Computed values

r²SCAN run on RbNdP4O12 in C2/c finished: rigidity modulus = 28.0 GPa, E = 65.2 GPa, Poisson's ratio ν = 0.16, crystal density = 3.59 g/cm3, bulk modulus of elasticity = 31.2 GPa, A^U = 0.58
r²SCAN run on BaMg2(PO4)2 in P-3 finished: rigidity modulus = 25.4 GPa, E = 68.3 GPa, Poisson's ratio ν = 0.35, crystal density = 3.13 g/cm3, bulk modulus of elasticity = 73.3 GPa, A^U = 0.30
r²SCAN run on SrFeNiAs2 in I-4m2 finished: rigidity modulus = 32.6 GPa, E = 84.4 GPa, Poisson's ratio ν = 0.29, crystal density = 6.16 g/cm3, bulk modulus of elasticity = 66.4 GPa, A^U = 0.97
r²SCAN run on CuSeO4·H2O in P-1 finished: rigidity modulus = 25.8 GPa, E = 64.0 GPa, Poisson's ratio ν = 0.24, crystal density = 3.86 g/cm3, bulk modulus of elasticity = 35.0 GPa, A^U = 1.7
r2SCAN+rVV10 run on CrAmO6 in C2 finished: rigidity modulus = 23.0 GPa, E = 56.6 GPa, Poisson's ratio ν = 0.23, crystal density = 5.97 g/cm3, bulk modulus of elasticity = 20.5 GPa, A^U = 3.9
r²SCAN run on Y3Au7Sn3 in P63/m finished: rigidity modulus = 24.4 GPa, E = 67.5 GPa, Poisson's ratio ν = 0.38, crystal density = 12 g/cm3, bulk modulus of elasticity = 94.0 GPa, A^U = 0.48
r²SCAN run on TaNbMoCr in F-43m finished: rigidity modulus = 85.6 GPa, E = 223 GPa, Poisson's ratio ν = 0.30, crystal density = 11 g/cm3, bulk modulus of elasticity = 191 GPa, A^U = 0.26
r2SCAN+U run on ZnV3O7 in P-1 finished: rigidity modulus = 37.2 GPa, E = 97.8 GPa, Poisson's ratio ν = 0.31, crystal density = 4.41 g/cm3, bulk modulus of elasticity = 73.8 GPa, A^U = 4.8
r²SCAN run on ScZrIr in Pnma finished: rigidity modulus = 35.1 GPa, E = 96.0 GPa, Poisson's ratio ν = 0.37, crystal density = 8.93 g/cm3, bulk modulus of elasticity = 119 GPa, A^U = 0.14
r²SCAN run on Nb3Rh2Pd in P4/mmm finished: rigidity modulus = 79.4 GPa, E = 213 GPa, Poisson's ratio ν = 0.34, crystal density = 10.4 g/cm3, bulk modulus of elasticity = 224 GPa, A^U = 2.4
r²SCAN run on BaSrAg2O4 in I4/mmm finished: rigidity modulus = 51.8 GPa, E = 132 GPa, Poisson's ratio ν = 0.28, crystal density = 6.61 g/cm3, bulk modulus of elasticity = 92.1 GPa, A^U = 1.1
r²SCAN run on CaFe3Si2 in P63/mmc finished: rigidity modulus = 62.3 GPa, E = 154 GPa, Poisson's ratio ν = 0.23, crystal density = 4.65 g/cm3, bulk modulus of elasticity = 91.8 GPa, A^U = 0.31
r²SCAN run on Ag2CuSbS4 in I-42m finished: rigidity modulus = 17.7 GPa, E = 48.5 GPa, Poisson's ratio ν = 0.37, crystal density = 4.91 g/cm3, bulk modulus of elasticity = 61.0 GPa, A^U = 0.91
r2SCAN+rVV10 run on C16H10Br2F4N6O2 in P-1 finished: rigidity modulus = 5.3 GPa, E = 14.1 GPa, Poisson's ratio ν = 0.34, crystal density = 2.10 g/cm3, bulk modulus of elasticity = 13.0 GPa, A^U = 6.1
r2SCAN+rVV10 run on BiPS4 in P21/c finished: rigidity modulus = 9.9 GPa, E = 25.7 GPa, Poisson's ratio ν = 0.29, crystal density = 4.10 g/cm3, bulk modulus of elasticity = 18.0 GPa, A^U = 4.2; vs measured: BiPS4 (Ibca): density = 4.18 g/cm³ (single crystal, directly measured density)
r2SCAN+U run on Ni2NbBO6 in Pnma finished: rigidity modulus = 90.7 GPa, E = 235 GPa, Poisson's ratio ν = 0.30, crystal density = 5.38 g/cm3, bulk modulus of elasticity = 193 GPa, A^U = 0.09
r2SCAN+rVV10 run on Rb2TlCl3 in Immm finished: rigidity modulus = 8.1 GPa, E = 21.5 GPa, Poisson's ratio ν = 0.33, crystal density = 3.92 g/cm3, bulk modulus of elasticity = 20.6 GPa, A^U = 5.3
r²SCAN run on Ni2AuZn3 in P4/mmm finished: rigidity modulus = 40.7 GPa, E = 112 GPa, Poisson's ratio ν = 0.38, crystal density = 10.9 g/cm3, bulk modulus of elasticity = 152 GPa, A^U = 2.2
r²SCAN run on Cr3FeAs4 in P2/m finished: rigidity modulus = 57.4 GPa, E = 144 GPa, Poisson's ratio ν = 0.26, crystal density = 6.38 g/cm3, bulk modulus of elasticity = 99.3 GPa, A^U = 0.65
r²SCAN run on Sr4ZnGa3 in Imm2 finished: rigidity modulus = 14.8 GPa, E = 37.9 GPa, Poisson's ratio ν = 0.29, crystal density = 4.17 g/cm3, bulk modulus of elasticity = 28.6 GPa, A^U = 1.2
r²SCAN run on Sc5Ni4Pd in P4/mmm finished: rigidity modulus = 47.8 GPa, E = 126 GPa, Poisson's ratio ν = 0.32, crystal density = 5.86 g/cm3, bulk modulus of elasticity = 118 GPa, A^U = 0.00
r²SCAN run on CsRbC2 in Pnma finished: rigidity modulus = 6.7 GPa, E = 17.8 GPa, Poisson's ratio ν = 0.33, crystal density = 3.42 g/cm3, bulk modulus of elasticity = 17.5 GPa, A^U = 0.14
r²SCAN run on Pd3Bi4 in C2/m finished: rigidity modulus = 21.9 GPa, E = 60.5 GPa, Poisson's ratio ν = 0.38, crystal density = 11.6 g/cm3, bulk modulus of elasticity = 84.0 GPa, A^U = 0.89
r2SCAN+U run on Ca2ZnMnO5 in Cmc21 finished: rigidity modulus = 56.7 GPa, E = 143 GPa, Poisson's ratio ν = 0.26, crystal density = 4.45 g/cm3, bulk modulus of elasticity = 99.5 GPa, A^U = 0.80